{"compound": "bare GaAs(110) slab", "system": "recoil ejection of As from the surface, kick 25° from the outward normal at a random open azimuth to the As atom, which has 3 As-Ga bonds to the surface and is outermost, 1.35 nm² cell at 0 K, one trajectory after a recoil of 9.215 eV", "method": "r²SCAN molecular dynamics", "elevation of As relative to its starting height at an elapsed time of 123.11 fs [Å]": 3.51, "elevation of As relative to its starting height at an elapsed time of 159.6 fs [Å]": 4.05, "elevation of As relative to its starting height at an elapsed time of 194.37 fs [Å]": 4.51}